Computed values

Formula & Space group & System & Method & Remark & Result \\
\hline
hexagonal TiZrN$_{2}$ & P-6m2, no. 187 & using the HfZrN$_{2}$ cell parameters & GGA-PBEsol & - & mean nearest-neighbour (NN) spacing 2.248 Å; avg. NN distance at the Ti site (6 neighbors) 2.232 Å \\
trigonal Ag$_{2}$MnI$_{6}$O$_{18}$ & P3, no. 143 & - & PBE+U & - & largest single-site spin moment (m$_{max}$) 3.170 μ_B \\
MgB2Ge2 & Pnnm & - & MACE-MPA-0 (machine-learned potential) & without LO-TO splitting & maximum zone-center phonon frequency (no LO-TO splitting) 604 1/cm \\
cubic HfGe & Fm-3m, no. 225 & - & GGA-PBEsol & - & D(E) averaged from about 0.2 eV below to about 0.2 eV above E$_{F}$ 0.271 states/eV per atom; avg. Fermi velocity v$_{F}$ 4.694 10⁵ m/s; G$_{H}$ 50.82 GPa; E$_{Hill}$ 134.4 GPa; second-order elastic constant C$_{11}$ 301.9 GPa; second-order elastic constant C$_{12}$ 37.75 GPa \\